Computed values

bare anatase TiO2(101), reaction Ti(OiPr)4 → Ti(OiPr)3* + OiPr* (dissociative adsorption), 1.16 nm² cell | r²SCAN+rVV10 (remark: crowded by its periodic images; the saddle covers only a later part of the step) | TS bond distance Ti-O, shorter of the two bonds formed in the reaction: 1.87 angstrom | TS bond distance Ti-O, longer of the two bonds formed in the reaction: 1.90 angstrom | TS bond length of the Ti–O bond that is cleaved: 2.41 angstrom | lower bound on the imaginary frequency of the transition state: 62 1/cm
OH-terminated α-cristobalite SiO2(101) with 4.9 OH nm⁻² as single silanols, reaction O-Ti(C5H5)(NMe2)2* + H2O → O-Ti(C5H5)(NMe2)(OH)* + HNMe2 (co-reactant's ligand exchange; following O-H* + TiCp(NMe2)3 → O-Ti(C5H5)(NMe2)2* + HNMe2; the grafted Ti is bonded to one O of the surface), cell area 1.63 nm² | r²SCAN+rVV10 | TS bond length of the new Ti-O bond: 2.24 angstrom | TS bond length of the new H-O bond: 1.60 angstrom | TS bond length of the new H-N bond: 1.42 angstrom | transition-state O-H bond length, shorter of the two bonds broken: 0.99 angstrom | transition-state O-H bond length, longer of the two bonds broken: 1.11 angstrom | TS bond length of the scissile Ti-N bond: 2.09 angstrom